Crystal & Symmetry & Theory & Atomic volume [Å^3/atom] \\
\hline
MgZnBeS3 & Pmn21 & r2SCAN+rVV10 & 17 \\
KNaTc$_{2}$O$_{6}$ & P4/mmm, No. 123 & DFT (r2SCAN) & 11 \\
LiLaRe2O6 & R3 & hybrid DFT (HSE06) & 12 \\
K5Ga2O5(NO3) & P-62c & DFT (r2SCAN) & 16 \\